Simulation summary

Task: estimate the MACE-MPA-0+D3(BJ) (machine-learned potential) result for In4PAsSb2 (R3m).
Answer: elastic tensor component C44 15.28 GPa, Poisson's ratio (Voigt–Reuss–Hill average) 0.344, empirical Vickers hardness estimate 2.671 GPa, longitudinal sound velocity v_l (polycrystalline) 3.692 km s⁻¹, transverse sound velocity v_t of the polycrystalline aggregate 1.802 km s⁻¹ and Θ_D (elastic) 192.2 K